BaIn₄ in I4/mmm, (112) slab, top layer In, then BaIn₂ by r2SCAN -> surface energy 0.50 J/m²
SrPd₂As₂ in I4/mmm, (101) slab, top layer a half layer of Sr, then Pd by r2SCAN -> surface energy 0.83 J/m²
Pt2ZrIn in Fm-3m, (111) surface, ending in half a plane of In over Pt by r2SCAN -> surface energy 1.30 J/m²
La₂MgRuO₆ in R3̄, (0001) slab, top layer a half layer of Mg, then LaO₃ by r2SCAN -> surface energy 1.45 J/m²